r²SCAN+rVV10 predicts that the reaction O-H* + HfCp(NMe2)3 → O-Hf(C5H5)(NMe2)2* + HNMe2 (HfCp(NMe2)3 = (cyclopentadienyl)tris(dimethylamido)hafnium) at a full inhibitor layer of pivalic acid (bound by tBuCOOH + OH* → C5H9O2* + H2O; 2.8 per nm²), less one molecule per cell, on amorphous SiO2 with 4.1 OH/nm² (1.45 nm² cell) (remark: not checked against measurements; an unconfirmed saddle; one patch of a glass that a learned potential made; the slab has a lower form) has an apparent barrier (transition state vs. separated reactants) of -0.26 eV, a surface reaction barrier starting from the adsorbed state of 0.75 eV and a transition-state destabilization by the inhibitor (positive if raised), inhibited minus uninhibited surface at their respective best sites of 1.33 eV.